r2SCAN run on Ir4NiLa2P3 (space group P-4m2, #115) finished: nearest neighbours (Ir–P) = 2.33 Å, nearest neighbours (Ni–Ir) = 2.41 Å, nearest neighbours (La–Ir) = 3.14 Å